Simulation summary

Calculations on In substituting for Al (site 1 of 3) in TiAl5 (space group C2/m) (1 in 30) with HSE06 yield a density of states within about 0.4 eV of the Fermi level of 0.478 states/eV per atom.
Calculations on the point defect Cl_C (next to 3 Hf and 3 Zr) in Hf3Zr2C2N3 (space group Cm) (substituted fraction x = 1/6) with r2SCAN yield a density of states within about 0.4 eV of the Fermi level of 0.260 states/eV per atom.
Calculations on Ta2MnFe (space group P4/mmm) with BEEF-vdW yield a density of states within about 0.4 eV of the Fermi level of 0.661 states/eV per atom, a spin polarisation near the Fermi level of 44.68 % and a largest spin moment on one atom of 1.079 μB.
With PBEsol, we obtain for Y3SnC (space group R-3m) a density of states within about 0.4 eV of the Fermi level of 0.412 states/eV per atom.
Calculations on Ir6Cu6Al11Ga (space group Cm) (pair in the far arrangement) with PBEsol yield a density of states within about 0.4 eV of the Fermi level of 0.100 states/eV per atom.
Calculations on the point defect Na_In in B1 indium mononitride (substituted fraction x = 1/16) with PBEsol yield a density of states within about 0.4 eV of the Fermi level of 0.408 states/eV per atom.
With mBEEF, we obtain for ZrHf2S (space group Cmcm) a density of states within about 0.4 eV of the Fermi level of 0.539 states/eV per atom.
Calculations on NiCu3 (space group P4/mmm) with HSE06 yield a density of states within about 0.4 eV of the Fermi level of 0.345 states/eV per atom.
With SOGGA, we obtain for the point defect In_Ga (site 2 of 3) in La2Rh3CuGa4 (space group P-4m2) (substituted fraction x = 1/16) a density of states within about 0.4 eV of the Fermi level of 0.682 states/eV per atom.
Calculations on the point defect V_Ru^× in Ru2CoPtAl4 (space group Cmmm) (32-site supercell) with r2SCAN yield a density of states within about 0.4 eV of the Fermi level of 0.352 states/eV per atom, a spin polarisation near the Fermi level of 0.67 %, a net spin moment of the cell of 2.702 μB and a largest spin moment on one atom of 1.095 μB.
Calculations on Zn substituting for Ge in UCu2Ge2 (space group I4/mmm) (1 in 10) with PBEsol yield a density of states within about 0.4 eV of the Fermi level of 1.390 states/eV per atom, a spin polarisation near the Fermi level of 74.38 %, a net spin moment of the cell of 11.97 μB and a largest spin moment on one atom of 2.076 μB.
With r2SCAN+SOC, we obtain for the point defect Zn_Pt in Ru2PtCuAl2 (space group P4/mmm) (substituted fraction x = 1/4) a density of states within about 0.4 eV of the Fermi level of 0.751 states/eV per atom.
Calculations on the point defect Co_Sc in Sc2C (discandium carbide) (space group P-3m1) (substituted fraction x = 1/18) with PBEsol yield a density of states within about 0.4 eV of the Fermi level of 0.814 states/eV per atom.
Calculations on a neutral Ga-on-As antisite in Ba2GaAsP (space group Pmmn) (30-atom cell) with HSE06 yield a density of states within about 0.4 eV of the Fermi level of 0.293 states/eV per atom.
With HISS, we obtain for PdAuAgIn2 (space group P3m1) a density of states within about 0.4 eV of the Fermi level of 0.326 states/eV per atom.
Calculations on Pt4SSe5Te2 (space group P1) with LDA (VWN) yield a density of states within about 0.4 eV of the Fermi level of 0.321 states/eV per atom.
With PBEsol, we obtain for the point defect V_B^× (site 1 of 2) in Ta4B3Sn (space group P63/mmc) (48-site supercell) a density of states within about 0.4 eV of the Fermi level of 0.318 states/eV per atom.
Calculations on the point defect Fe_Mn in G-phase MnAl12 (substituted fraction x = 1/4) with r2SCAN+rVV10 yield a density of states within about 0.4 eV of the Fermi level of 0.273 states/eV per atom.
With LDA, we obtain for the point defect Mn_Zn^× in MnAu5Zn2 (space group Pbam) (32-site supercell) a density of states within about 0.4 eV of the Fermi level of 0.436 states/eV per atom, a spin polarisation near the Fermi level of -28.10 %, a net spin moment of the cell of 19.65 μB and a largest spin moment on one atom of 4.032 μB.
With r2SCAN+D3(BJ)-ATM, we obtain for La4SbSe3 (space group Pmmm) a density of states within about 0.4 eV of the Fermi level of 0.570 states/eV per atom.
With WC, we obtain for the point defect H_C (next to 5 Ti and 1 Zr) in TiZrCN (space group P4mm) (substituted fraction x = 1/8) a density of states within about 0.4 eV of the Fermi level of 0.334 states/eV per atom.
With LDA, we obtain for Ag substituting for Cu in HfCu2 (space group P6/mmm) (1 in 24) a density of states within about 0.4 eV of the Fermi level of 0.541 states/eV per atom.
Calculations on Ca2Zn3Al (space group P63/mmc) with HSEsol yield a density of states within about 0.4 eV of the Fermi level of 0.305 states/eV per atom.
With r2SCAN+D3(BJ), we obtain for the point defect Au_Ag^× (site 7 of 8) in AuAg8In3 (space group P3m1) (48-site supercell) (remark: doubtful) a density of states within about 0.4 eV of the Fermi level of 0.227 states/eV per atom.
Calculations on lacunar spinel V4GeSe8 (space group F-43m) with LDA+SOC yield a density of states within about 0.4 eV of the Fermi level of 0.723 states/eV per atom, a largest spin moment on one atom of 0.426 μB and a largest orbital moment on one atom, in size of 0.018 μB.
With AM05, we obtain for the point defect V_Ge^× (site 3 of 4) in Ge2Si3C2 (space group Cm) (42-site supercell) a density of states within about 0.4 eV of the Fermi level of 0.226 states/eV per atom.
With HSE06, we obtain for the point defect Ti_i^× in HfTiSi (space group Pnma) (24-site supercell) a density of states within about 0.4 eV of the Fermi level of 0.573 states/eV per atom.
With LDA, we obtain for the point defect Se_P in Sc6P2S3O (space group P-1) (substituted fraction x = 1/6) a density of states within about 0.4 eV of the Fermi level of 0.427 states/eV per atom.
With PBEsol, we obtain for the point defect Sc_Mo in δ1-molybdenum mononitride (5.56% Sc substitution) a density of states within about 0.4 eV of the Fermi level of 0.507 states/eV per atom.
Calculations on the point defect Ag_In^× in Pd2AgCuIn (space group R3m) (35-site supercell) with PBEsol yield a density of states within about 0.4 eV of the Fermi level of 0.566 states/eV per atom.
Calculations on the point defect V_As^× (4-fold site) in La2Ir4CuAs3 (space group P-4m2) (40-site supercell) with PBEsol yield a density of states within about 0.4 eV of the Fermi level of 0.504 states/eV per atom.
Calculations on Ba4Rh2AuZn (space group P-6m2) with PBEsol yield a density of states within about 0.4 eV of the Fermi level of 0.810 states/eV per atom.